Relaxed structures from a DFT study of these cases:
- bulk polar (Pca21) Hf0.5Zr0.5O2; ordered alloy, stress-free
- bulk bcc W; stress-free
- a shorted capacitor of polar (Pca21) Hf0.5Zr0.5O2 (001) between W(110) electrodes; 8 cation planes thick, ordered alloy, bcc W strained to fit the film, abrupt single-domain model

They can include metastable forms, forms that only their symmetry keeps from distorting, and reference structures, such as a clean host or a free molecule. Many lattices were held, and may come from another functional. Learned potentials proposed many of the starting structures, and made any amorphous part.

A periodic stack of film and electrode (1 H, 24 Hf, 96 O, 55 W and 24 Zr atoms), relaxed in r2SCAN+rVV10 with its third lattice vector free:
200
Lattice="5.2453 0 0 0.0046 15.1053 0 -0.3502 3.5933 31.7353" pbc="T T T"
Hf 5.093 10.041 0.046
O 0.757 6.645 0.577
O 3.386 11.025 0.649
O 3.371 0.956 0.65
O 0.75 1.566 0.785
O 3.449 6.014 0.772
O 0.807 11.634 0.797
O 1.401 9.007 1.099
O 4.008 13.643 1.136
O 1.353 14.116 1.141
O 4.02 3.571 1.155
O 1.376 4.079 1.166
O 4.035 8.644 1.195
Hf 0.234 2.791 2.416
Hf 0.171 7.621 2.428
Zr 2.726 15.039 2.388
Zr 2.838 4.961 2.502
Zr 2.755 10.018 2.458
Hf 0.132 12.685 2.458
H 0.097 0.371 2.755
O 4.643 0.935 3.124
O 1.943 6.69 3.114
O 1.967 1.659 3.159
O 4.594 5.942 3.205
O 4.514 11.017 3.186
O 1.907 11.736 3.185
O 3.924 3.546 3.723
O 1.281 4.034 3.742
O 3.837 8.636 3.703
O 1.182 9.025 3.673
O 3.813 13.737 3.709
O 1.139 14.111 3.685
Zr 2.452 2.597 5.031
Hf 5.082 4.945 5.037
Zr 2.451 7.638 4.99
Hf 5.058 9.974 4.992
Zr 2.446 12.658 5.002
Hf 5.069 14.971 5.109
O 3.318 0.867 5.649
O 3.301 5.903 5.643
O 0.68 1.608 5.684
O 0.686 6.657 5.684
O 3.3 10.949 5.665
O 0.665 11.693 5.679
O 4.018 8.597 6.248
O 1.372 9.022 6.236
O 4.014 3.563 6.263
O 1.368 3.975 6.265
O 4.01 13.609 6.278
O 1.373 14.045 6.254
Hf 0.167 2.612 7.541
Zr 2.79 4.958 7.549
Hf 0.175 7.651 7.533
Zr 2.791 9.97 7.545
Hf 0.172 12.648 7.552
Zr 2.788 15.012 7.562
O 1.946 1.652 8.16
O 4.578 5.921 8.178
O 1.944 6.692 8.171
O 4.569 10.941 8.2
O 1.948 11.712 8.166
O 4.58 15.976 8.17
O 3.874 3.563 8.783
O 1.228 3.988 8.785
O 3.877 8.589 8.791
O 1.231 9.023 8.793
O 3.874 13.626 8.791
O 1.231 14.048 8.781
Zr 2.451 2.6 10.063
Hf 5.073 4.942 10.058
Zr 2.447 7.636 10.084
Hf 5.067 9.953 10.077
Zr 2.452 12.65 10.074
Hf 5.074 14.993 10.055
O 0.655 1.632 10.675
O 3.284 5.88 10.661
O 0.659 6.673 10.702
O 3.287 10.903 10.681
O 0.652 11.701 10.679
O 3.291 15.948 10.659
O 4.005 3.557 11.305
O 1.365 3.985 11.302
O 4.006 8.576 11.334
O 1.359 9.023 11.343
O 4.012 13.618 11.308
O 1.362 14.049 11.304
Hf 0.167 2.602 12.549
Zr 2.794 4.952 12.585
Hf 0.184 7.642 12.602
Zr 2.81 9.978 12.617
Hf 0.172 12.657 12.571
Zr 2.798 14.997 12.575
O 1.948 1.654 13.144
O 1.982 11.756 13.127
O 4.616 5.867 13.158
O 1.984 6.722 13.16
O 4.622 10.893 13.17
O 4.59 15.963 13.174
O 3.891 3.528 13.835
O 1.244 3.975 13.815
O 3.884 13.602 13.825
O 1.235 14.059 13.832
O 3.914 8.561 13.872
O 1.266 9.032 13.907
Zr 2.434 2.533 15.062
Hf 5.064 4.891 15.052
Zr 2.451 7.644 15.132
Hf 5.064 9.964 15.123
Zr 2.415 12.696 15.088
Hf 5.045 14.998 15.073
O 3.245 10.905 15.536
O 3.295 5.858 15.568
O 0.647 6.674 15.611
O 0.64 11.73 15.585
O 3.232 15.883 15.598
O 0.622 16.721 15.697
O 1.339 3.869 16.338
O 3.94 3.58 16.404
O 3.94 8.664 16.411
O 3.977 13.587 16.373
O 1.266 14.109 16.398
O 1.3 8.952 16.547
Hf 0.022 7.503 17.532
Hf 0.115 2.635 17.577
Zr 2.702 4.922 17.566
Zr 2.762 10.133 17.553
Hf 0.176 12.69 17.566
Zr 2.827 14.827 17.653
O 4.748 10.807 17.899
O 2.13 12.063 17.853
O 0.765 5.667 17.976
O 3.346 6.802 18.003
O 4.132 16.269 18.066
O 1.489 16.362 18.449
W 0.735 5.347 19.98
W 3.213 6.808 20.03
W 4.907 10.797 19.971
W 2.138 12.282 19.962
W 1.343 2.643 20.13
W 1.546 14.984 20.146
W 4.076 16.36 20.121
W 3.662 3.992 20.155
W 4.46 13.614 20.151
W 0.271 8.145 20.288
W 2.595 9.492 20.283
W -0.206 3.325 22.298
W 2.168 4.704 22.283
W 4.55 6.053 22.31
W 1.679 7.393 22.332
W 4.057 8.82 22.345
W 1.193 10.235 22.332
W 3.577 11.571 22.301
W 0.709 12.905 22.282
W 3.081 14.295 22.3
W 0.241 15.686 22.315
W 2.632 17.042 22.326
W 3.582 3.997 24.507
W 0.72 5.361 24.508
W 3.117 6.748 24.501
W 0.25 8.136 24.509
W 2.611 9.505 24.527
W -0.246 10.878 24.524
W 2.158 12.253 24.512
W 4.543 13.622 24.511
W 1.671 14.985 24.523
W 4.059 16.363 24.535
W 1.207 17.738 24.514
W 2.136 4.676 26.701
W 4.544 6.063 26.681
W 1.666 7.426 26.692
W 4.039 8.819 26.74
W 1.19 10.198 26.743
W 0.71 12.908 26.721
W 3.098 14.288 26.725
W 2.626 17.054 26.747
W -0.25 3.319 26.764
W 3.574 11.533 26.756
W 0.25 15.706 26.754
W 3.534 4.086 28.84
W 3.056 6.648 28.786
W 0.299 8.155 28.783
W 1.768 14.948 28.797
W 4.601 13.64 28.857
W 0.635 5.372 28.975
W 2.638 9.414 28.981
W 4.915 10.733 28.994
W 2.105 12.117 28.952
W 4.061 16.263 29.016
W 1.185 17.834 28.956
O 1.015 13.575 30.22
O 3.843 12.318 30.323
O 3.001 17.809 30.332
O 0.305 6.952 30.496
O 2.915 7.855 30.502
O 0.214 16.985 30.576
Zr 2.044 6.209 31.622
Hf 4.668 8.559 31.6
Zr 2.069 16.264 31.62
Hf 4.702 18.684 31.635
Zr 2.179 11.158 31.708
